First-principles data

Q: What does HSE06 give for Zn₂HgBeMg₂Te₃S₃ in P1, no. 1 (remark: doubtful: it includes the strain energy of another functional's geometry)?
A: The energy of mixing from Mg2BeHgZn2Te6 and Mg2BeHgZn2S6 in the C2 structure is 41.21 meV/atom.